DFT results

At the SCAN+rVV10 level, a (001) surface slab of PaCl$_{4}$ (roughly 8 Å in thickness, outermost Cl sites occupied by I) shows an electron affinity χ of 4.67 eV.

According to DFT-HSE06, the B20 PdAl (110) surface (13.7 Å thin film) has a calculated E$_{g}$ of 0.00 eV.

At the DFT-PBEsol level, a neutral O interstitial in La6RhZn2 (P-62m) (27-atom cell) shows a density of electronic states g(E) within roughly 0.4 eV on either side of the Fermi level of 1.122 states/eV per atom.

At the PET-OMAD-S (machine-learned potential) level, MgHgZn$_{4}$Te$_{6}$ (P3m1) shows a G$_{VRH}$ of 17.64 GPa, an E$_{VRH}$ of 46.72 GPa, a C$_{11}$ of 67.74 GPa, a C$_{12}$ of 34.74 GPa, a C$_{13}$ of 26.98 GPa and a C$_{33}$ of 86.01 GPa.

At the DFT-PBEsol level, Sc4Ni2ZnGa (R-3m) shows a density of electronic states g(E) within roughly 0.2 eV on either side of the Fermi level of 0.672 states/eV per atom, a G$_{VRH}$ of 43.60 GPa, an E$_{VRH}$ of 114.5 GPa, a C$_{11}$ of 165.2 GPa, a C$_{12}$ of 74.69 GPa and a C$_{13}$ of 66.20 GPa.

At the TM level, an O atom occupying a S lattice site ($\mathrm{O_{S}}$) in Mg$_{4}$STe$_{3}$ (Pmn2$_{1}$) (1 out of 4) (remark: doubtful: it includes the strain energy of another functional's geometry) shows a substitution energy E$_{sub}$ of -1.67 eV.

At the DFT-PBEsol level, a Sn atom occupying a Sb lattice site ($\mathrm{Sn_{Sb}}$) (site 2 of 4) in In$_{3}$Al$_{2}$PSb$_{4}$ (R3m) (1 out of 16) (remark: doubtful: the moment doesn't fit the electron count, so bands are partly filled on this k-mesh) shows a net spin magnetic moment per cell of 0.620 μB and a maximum spin magnetic moment on a single atom of 0.096 μB.

According to rMS-RPBEl, the Ni$_{5}$Cu (101) surface (P4/mmm) (4.8 Å thin film) (remark: doubtful: it includes the strain energy of another functional's geometry) has a surface formation energy of 2.20 J/m2.